Simulation summary

Formula  Functional  Remark  Result
hafnium yttrium zirconium silicon oxynitride glass (Y/(Hf+Y+Zr+Si) = 0.23, Zr/(Hf+Y+Zr+Si) = 0.11, Si/(Hf+Y+Zr+Si) = 0.07, N/(N+O) = 0.14)  r2SCAN+rVV10  a learned potential made the glass  mass density (ρ) 7.776 g/cm^3; modulus of elasticity 139 GPa; mean number of nearest neighbours around a cation 6.16; bond length (mean) 2.155 Å; formation energy per atom -3.40 eV/atom
amorphous Si74H17O9 at 2.054 g/cm³  r2SCAN+rVV10  a learned potential made the glass  modulus of elasticity 84.6 GPa; bond length (mean) 2.284 Å; formation energy per atom -0.149 eV/atom; P -1.1 GPa
amorphous Zn42Mg30Al18Sn10 oxide  r²SCAN  a learned potential made the glass  static dielectric constant 11.1
amorphous Co64B22Ta14  r²SCAN  a learned potential made the glass  mass density (ρ) 10.30 g/cm^3; average coordination number Z 12.1; bond length (mean) 2.464 Å; formation energy per atom -0.0552 eV/atom